Tl2HgGeSe4 in I-42m / r²SCAN+rVV10 (remark: without LO-TO splitting) / highest optical phonon frequency at Γ 268 cm-1
KH2F3 in Immm / r²SCAN (remark: without LO-TO splitting) / highest optical phonon frequency at Γ 2775 cm-1
Bi3CdO5I in P21 / r²SCAN+D4 (remark: without LO-TO splitting) / highest optical phonon frequency at Γ 545 cm-1
Zr(SeO3)2 in P21 / r²SCAN (remark: without LO-TO splitting) / highest optical phonon frequency at Γ 920 cm-1